DFT results

Compound & Symmetry & Theory & Result \\
\hline
TlHgBr$_2$F & P2$_1$/m, no. 11 & r2SCAN+rVV10 & electron mass parallel to the b-axis 0.51 m₀; m$_e$* at 11° from a 1.2 m₀; electron effective mass in a direction tilted 11 degrees from the perpendicular to the ab plane 1.5 m₀ \\
Li$_3$ScPu$_2$Te$_6$ & C2/m, no. 12 & r2SCAN+rVV10 & m$_e$* at 3° from a 7.8 m₀ \\